Calculated properties

1. CsRbHf6O13 (Cm, No. 8), (1 0 0) surface: DFT-r2SCAN surface energy 0.84 J/m2
2. In3O (P-3m1), spin-orbit: if heavy: r²SCAN with the coupling to phonons Sommerfeld coefficient γ in r2SCAN, with any correction for spin-orbit coupling 7.36 mJ/(mol K²)
3. CoNi2Pt (P4/mmm, No. 123): DFT-r2SCAN energy of formation -0.09 eV/atom
4. ordered Ba0.25Sr0.75O (R-3, No. 148), temperature: 300: Boltzmann equation in r²SCAN mean width of the phonons, as a share of their frequency, in r2SCAN at 300 K 4.0 %
5. BN (F-43m), temperature: 300, grain: 20: r²SCAN+rVV10 lattice thermal conductivity along c at 300 K by the Boltzmann equation in r2SCAN 867.82 W/(m K); vs experiment: thermal conductivity 760 W/(m K) (cubic, 300 K)
6. NaAlO2 (Ia-3d, No. 230): DFT-r2SCAN volume 14.3 Å³/atom
7. MgB2C (Cmcm, No. 63): DFT-r2SCAN energy of formation -0.08 eV/atom
8. SrAgAl4Si2 (R-3m, No. 166): DFT-r2SCAN bulk modulus 71 GPa
9. Ba6ThO8 (Fm-3m), temperature: 300: Boltzmann equation in r²SCAN mean lattice thermal conductivity at 300 K by the Boltzmann equation in r2SCAN 1.61 W/(m K), lattice thermal conductivity in its worst direction at 300 K by the Boltzmann equation in r2SCAN 1.61 W/(m K), ratio of the best direction's lattice thermal conductivity to the worst's at 300 K by the Boltzmann equation in r2SCAN 1.00, mean width of the phonons, as a share of their frequency, in r2SCAN at 300 K 7.9 %, share of the lattice thermal conductivity that is tunnelling between modes in r2SCAN at 300 K 24 %
10. PbV2O6 (C2/m, No. 12): a symmetry test for polarity (on r²SCAN+U's structure) ideal switching field 0 MV/cm
11. Na4Li8Sn3Sb (I4/mmm, No. 139): DFT-r2SCAN shear modulus 20 GPa, Young's modulus 49 GPa
12. MoBS3 (P-3m1, No. 164): r²SCAN+rVV10 shear modulus 42 GPa, Young's modulus 102 GPa
13. SrPd3Ag2 (P6/mmm, No. 191): DFT-r2SCAN width of the hyperbolic range of photon energy 0.00 eV, chroma C* 2, lightness L* 79, redness a* 1, yellowness b* 2, least plasma energy over polarisations 4.11 eV
14. W3Si2 (I4/mmm, No. 139), spin-orbit: if heavy: the bands' velocities (r²SCAN, with PBEsol's spin-orbit correction) plasma energy in r2SCAN, with any correction for spin-orbit coupling 2.95 eV
15. YMg3Hf12C4N12 (R-3m, No. 166): DFT-r2SCAN contrast of the reflectance between polarisations at 555 nm 0 points
16. BaSr2As (R-3m, No. 166), (0001) surface: r²SCAN+rVV10 surface energy 0.32 J/m2